compound & system & functional & remark & result \\
\hline
freestanding (110)-oriented monoclinic ZrO2 (P21/c) thin film with a thickness of 8 cation layers & with 3 NH in place of 3 O per face in a 39 Å² surface unit cell & r2SCAN+rVV10 & not checked against measurements & average Bader charge on the cations of cation plane 1, counting inwards from the surface (mean of the two sides) 2.51 e; average Bader charge on the cations of cation plane 2, counting inwards from the surface (mean of the two sides) 2.59 e; average Bader charge on the cations of cation plane 3, counting inwards from the surface (mean of the two sides) 2.65 e; average Bader charge on the cations of cation plane 4, counting inwards from the surface (mean of the two sides) 2.67 e \\
freestanding (101)-oriented tetragonal HfO2 (P42/nmc) thin film with a thickness of 3 cation layers & indexed with a = 3.6 Å, b = 3.6 Å, c = 5.2 Å, no adsorbates & r2SCAN+rVV10 & not checked against measurements & average Bader charge on the cations of cation plane 1, counting inwards from the surface (mean of the two sides) 2.67 e; average Bader charge on the cations of cation plane 2, counting inwards from the surface (mean of the two sides) 2.68 e \\
isolated slab with 5 metal-atom layers built from bulk antipolar Pbca Hf0.5Zr0.5O2 in the (211) orientation & indexed with a = 10.0 Å, b = 5.2 Å, c = 5.1 Å, alternating Hf/Zr layers, no adsorbates & r2SCAN+rVV10 & not checked against measurements & mean QTAIM charge of the cations in cation plane 1 from the surface with the higher vacuum level 2.64 e; mean QTAIM charge of the cations in cation plane 2 from the surface with the higher vacuum level 2.67 e; mean QTAIM charge of the cations in cation plane 3 from the surface with the higher vacuum level 2.67 e; mean QTAIM charge of the cations in cation plane 4 from the surface with the higher vacuum level 2.67 e; mean QTAIM charge of the cations in cation plane 5 from the surface with the higher vacuum level 2.64 e \\
a free-standing (11-20) film of 10 cation layers cut from wurtzite (P63mc) ZnO & with 1 × (O added as a peroxide) on each face per 29 Å² cell & r2SCAN+rVV10 & not checked against measurements & average Bader charge on the cations of cation plane 1, counting inwards from the surface (mean of the two sides) 1.28 e; average Bader charge on the cations of cation plane 2, counting inwards from the surface (mean of the two sides) 1.27 e; average Bader charge on the cations of cation plane 3, counting inwards from the surface (mean of the two sides) 1.27 e; average Bader charge on the cations of cation plane 4, counting inwards from the surface (mean of the two sides) 1.27 e; average Bader charge on the cations of cation plane 5, counting inwards from the surface (mean of the two sides) 1.27 e \\
a free-standing (10-11) film of 3 cation layers cut from hexagonal (P-3m1) La2O3 & indexed on a 3.9 × 3.9 × 6.1 Å cell, bare & r2SCAN+rVV10 & not checked against measurements; the film left that phase as it relaxed, and what it became depends on the search & mean QTAIM charge of the cations in cation plane 1 from the surface with the higher vacuum level 2.03 e; mean QTAIM charge of the cations in cation plane 2 from the surface with the higher vacuum level 2.11 e; mean QTAIM charge of the cations in cation plane 3 from the surface with the higher vacuum level 1.99 e \\
a free-standing (11-20) film of 10 cation layers cut from wurtzite (P63mc) GaN & with 3 H2O taken up on each face per 29 Å² cell & r2SCAN+rVV10 & not checked against measurements; some molecules are loosely bound and turn easily; sensitive to the arrangement of H & mean QTAIM charge of the cations in cation plane 1 from the surface with the higher vacuum level 1.78 e; mean QTAIM charge of the cations in cation plane 2 from the surface with the higher vacuum level 1.66 e; mean QTAIM charge of the cations in cation plane 3 from the surface with the higher vacuum level 1.62 e; mean QTAIM charge of the cations in cation plane 4 from the surface with the higher vacuum level 1.62 e; mean QTAIM charge of the cations in cation plane 5 from the surface with the higher vacuum level 1.62 e; mean QTAIM charge of the cations in cation plane 6 from the surface with the higher vacuum level 1.62 e \\
a free-standing (10-10) film of 12 cation layers cut from α (corundum, R-3c) Al2O3 & indexed on a 4.8 × 4.8 × 13.0 Å cell, with 2 × (O added as a peroxide) on each face per 62 Å² cell & r2SCAN+rVV10 & not checked against measurements & average Bader charge on the cations of cation plane 1, counting inwards from the surface (mean of the two sides) 2.50 e; average Bader charge on the cations of cation plane 2, counting inwards from the surface (mean of the two sides) 2.51 e; average Bader charge on the cations of cation plane 3, counting inwards from the surface (mean of the two sides) 2.52 e; average Bader charge on the cations of cation plane 4, counting inwards from the surface (mean of the two sides) 2.52 e; average Bader charge on the cations of cation plane 5, counting inwards from the surface (mean of the two sides) 2.52 e; average Bader charge on the cations of cation plane 6, counting inwards from the surface (mean of the two sides) 2.52 e \\